DFT results

Crystal	Symmetry	Case	Theory	Remark	Result
trigonal BaSrIn4O8	P-31m, trigonal	-	MACE-MPA-0 (machine-learned potential)	-	atomic volume 18.3 Å3/atom
B2NP	P-4m2	-	DD-RSH-CAM	-	calculated direct gap E_g,dir 2.252 eV
orthorhombic Sc3Sb2Se	Immm, orthorhombic	-1.2% [100] uniaxial strain	vdW-DF-cx	-	density of electronic states g(E) within roughly 0.2 eV on either side of the Fermi level 0.389 states/eV per atom
tetragonal HfNb2WO10	P4mm, tetragonal	-	DFT-r2SCAN	without LO-TO splitting	highest-frequency Γ mode without LO–TO splitting 1008 cm⁻¹
tetragonal Ni2PdIn	P4/mmm, tetragonal	-	SevenNet-l3i5 (machine-learned potential)	-	elastic stiffness coefficient c44 70.15 GPa; ν_VRH 0.334; longitudinal sound speed in the polycrystalline material 4.588 km s⁻¹; transverse sound velocity v_t of the polycrystalline aggregate 2.291 km s⁻¹; elastic-constant Debye temperature T_D 314.3 K
orthorhombic CdMgSTe	Pmm2, orthorhombic	-0.75% (100) biaxial strain	DFT-HSE06	-	calculated direct gap E_g,dir 1.876 eV
L12 Pt3Sn	Pm-3m, cubic	+1% (111) biaxial strain	DFT-r2SCAN	-	lowest q = 0 optical phonon frequency ν_opt (minus sign if imaginary) 79.67 cm⁻¹
ScInS2	P63/mmc	-1.5% biaxial strain in the (0001) plane	PBEsol+D3(BJ)-ATM	without LO-TO splitting	highest-frequency Γ mode without LO–TO splitting 383 cm⁻¹
cubic Mo6GaSb	Pm-3, cubic	-	PET-OMat-S (machine-learned potential)	-	Voigt–Reuss–Hill shear modulus 109.9 GPa; aggregate Young's modulus Y (VRH) 283.2 GPa; elastic stiffness coefficient c11 393.5 GPa; elastic stiffness coefficient c12 137.6 GPa; elastic stiffness coefficient c44 99.29 GPa; ν_VRH 0.288
WFe5	P-62m	-	DFT-r2SCAN	-	formation energy 0.59 eV/atom
tetragonal SrTa2Si2C	P4/mmm, tetragonal	-	LAK	-	formation energy -0.44 eV/atom
Pd4Au4Ge	I4/mmm	-	PET-OMat-S (machine-learned potential)	-	bulk modulus B 135 GPa